DFT results

r2SCAN+rVV10 run on bare Al(111), surface Al atom (bonded to 5 Al, and to C of the adsorbate; 0.4 Å above the adsorbate-free surface's top heavy atom) beside reacted Mo(CO)6 (split into C6MoO5 (on Al) and O (on Al)), coverage 0.91 per nm² (remark: other products may be lower) finished: lower end of the Al–Al bond-length range = 2.76 angstrom, Al-Al bond length (max) = 2.99 angstrom, Al–C bond length to the adsorbate = 1.94 angstrom